First-principles data

crystal	symmetry	case	functional	remark	result	measured
tetragonal ordered InP0.5As0.5	P-4m2	+2% (110) biaxial strain	PET-OMAD-S (machine-learned potential)	-	lowest zone-centre optic mode frequency (negative when imaginary) 59.16 cm-1	-
PVO4	I41/a	-	DFT-PBEsol	doubtful	lowest zone-centre optic mode frequency (negative when imaginary) -94.96 cm-1	-
NiAl5	C2/m	-	PET-OMat-S (machine-learned potential)	-	lowest zone-centre optic mode frequency (negative when imaginary) 112.9 cm-1	-
orthorhombic InAsF4	Cmmm	-	PET-MAD-S 1.6 (machine-learned potential)	-	lowest zone-centre optic mode frequency (negative when imaginary) -318.1 cm-1	-
B2 CoFe	Pm-3m	-3.6% biaxial strain in the (001) plane	DFT-PBE	-	lowest zone-centre optic mode frequency (negative when imaginary) 255.9 cm-1	-
trigonal AgAlS2	P3m1	-	DFT-PBEsol	-	lowest zone-centre optic mode frequency (negative when imaginary) 48.27 cm-1; mean clamped-ion dielectric constant 8.033; static refractive index n(0) averaged over directions 2.834	AgAlS2 (chalcopyrite, I-42d): refractive index = 2.3
L12 Pt3Mn	Pm-3m	-	DFT-PBEsol	-	lowest zone-centre optic mode frequency (negative when imaginary) 124.2 cm-1	-
cubic Mn4N	P-43m	-	PET-OMat-S (machine-learned potential)	-	lowest zone-centre optic mode frequency (negative when imaginary) 120.5 cm-1	-